Q: What does detailed balance with unit sticking on RPBE//rev-vdW-DF2 give for AlCp adsorbed on Al-terminated NiAl(100) (remark: the same calculation in rev-vdW-DF2 missed its lab check on binding energies; an adsorbate's ring lies on the surface, and has nearly left its metal)?
A: The log10 of the desorption rate constant in s⁻¹ at 200 °C is 3.5, the log10 of the desorption rate constant in s⁻¹ at 300 °C is 6.0 and the log10 of the desorption rate constant in s⁻¹ at 400 °C is 7.8.